DFT results

DFT (r2SCAN) gives the (01$\bar{1}$) facet of Ba$_7$PdW$_8$O$_{32}$ (space group P1, #1) a surface energy per unit area of 0.47 J/m^2. DFT (r2SCAN) gives the (310) surface of Pb15CdTe16 (space group Im-3m) a surface energy per unit area of 0.25 J/m^2. r²SCAN+rVV10 gives the (20$\bar{1}$) facet of CdIn$_4$Sb$_4$S (space group Cm, #8) a surface energy per unit area of 0.63 J/m^2. r²SCAN+rVV10 gives the (211) facet of Mo$_7$SF$_{48}$ (space group Im$\bar{3}$m, #229) a surface energy per unit area of 1.24 J/m^2.